Simulation summary

[DFT-r2SCAN] cubic Zn24Mg5 (I-43m): permittivity at 633 nm (ε1) = -33, permittivity at 633 nm (ε2) = 29
[DFT-r2SCAN] hexagonal Al3AuPdNiHf3 (P-6): volume = 17 Å³/atom